First-principles data

Ni₃GeS₄ (space group Fmm2) | PBEsol+DMFT | largest lasting moment of a d shell in the paramagnet 0.288 μB | largest instantaneous moment of a d shell 1.071 μB | mass enhancement of the quasiparticles 1.822
KCaSn₂O₆ (space group Cmmm) | GAM | volume 14 Å³ per atom